{"formula": "tetragonal GeMg2Se4", "sg": "I-42m", "xc": "PET-OMat-S (machine-learned potential)", "single-crystal elastic constant C44 [GPa]": 18.42, "polycrystalline Poisson's ratio ν (Hill average)": 0.310, "longitudinal wave velocity of the polycrystalline aggregate [km/s]": 3.374, "transverse acoustic velocity v_T in polycrystalline form [km/s]": 1.771, "θ_D from elastic constants [K]": 193.3}
{"formula": "orthorhombic As3Ba2Pd3", "sg": "Immm", "case": "cesium at the barium position (next to 8 As and 6 Pd), sublattice concentration 1/8", "xc": "r2SCAN", "substitution energy E_sub [eV]": 2.85}
{"formula": "ceria (CeO2)", "sg": "Fm-3m", "case": "germanium at the oxygen position, 6.25% Ge-doped", "xc": "PBEsol", "average distance from the dopant site to its 4 nearest neighbors [Å]": 2.424, "ΔV/V (per-atom volumes) [%]": 7.048}
{"formula": "orthorhombic AgCu", "sg": "Cmmm", "xc": "EAM (force field)", "softest optical mode frequency at q = 0 (negative if unstable) [cm⁻¹]": 78.17}
{"formula": "γ-InSe", "sg": "R3m", "case": "sheet, 1 layer", "xc": "HSE06+D3", "energy of cleavage [J/m^2]": 0.19}
{"formula": "DyNiSi2", "sg": "Cmcm", "xc": "SCAN+rVV10", "remark": "not the ground state", "calculated VBM–CBM gap [eV]": 0.00}
{"formula": "SrCa3O4", "sg": "Pm-3m", "xc": "DD-RSH-CAM", "calculated max. energy gap near E_F [eV]": 6.853, "calculated energy separation between the highest filled and lowest empty states [eV]": 6.853}
{"formula": "monoclinic La2Mg5Y", "sg": "C2/m", "case": "hafnium at the yttrium position, sublattice concentration 1/4", "xc": "HSE06", "substitution energy E_sub [eV]": 1.27}
{"formula": "tetragonal Cu4MnSe4", "sg": "I-42m", "case": "neutral copper self-interstitial, 36-site supercell", "xc": "r2SCAN", "DOS near E_F (about ±0.4 eV) [states/eV per atom]": 0.450, "spin polarisation near the Fermi level [%]": 44.41, "total spin moment m_s of the cell [μB]": 13.6, "max. atomic spin moment m_s [μB]": 3.913}
{"formula": "trigonal PtY3Zn2(10-10)", "sg": "P-3m1", "case": "d_slab = 8.5 Å", "xc": "r²SCAN+SOC", "γ_surf [J/m^2]": 1.21}
{"formula": "tetragonal As2Zn(001)", "sg": "P43212", "case": "d_slab = 9.7 Å", "xc": "SCAN+rVV10", "valence band maximum below the vacuum level [eV]": 4.94}
{"formula": "hexagonal GeMnPt(11-20)", "sg": "P-6m2", "case": "d_slab = 10.6 Å", "xc": "HSE06", "calculated VBM–CBM gap [eV]": 0.00}